First-principles data

NbMoFeRu3ZnSn (space group P4/nmm) by PBEsol => B$_{0}$ 244 GPa
cubic SrHg (space group No. 221) by r2SCAN => magnetization M 0.00 μ_B/atom
triclinic CsTlFe$_{2}$O$_{4}$ (space group No. 1) by r2SCAN+rVV10 => G-modulus 19 GPa, Young's modulus 47 GPa
triclinic MnFeSi$_{5}$ (space group No. 2) by r2SCAN => magnetization M 0.00 μ_B/atom
cubic Mg$_{3}$Rh$_{2}$H$_{12}$ (space group No. 201) by r2SCAN (remark: the crystal is unstable) => energy cost of H$_{2}$ loss 0.28 eV per molecule
Sc2TcO5 (space group C2/c) by r2SCAN => formation enthalpy -3.00 eV/atom
HfAsTe (space group Immm) by r2SCAN+rVV10 => magnetization M 0.00 μ_B/atom
monoclinic SmAgUO$_{5}$ (space group No. 14) by r2SCAN => volumetric mass density 7.95 g/cm^3, formation energy ΔE$_{cp}$ relative to the most competing phases 40 meV atom⁻¹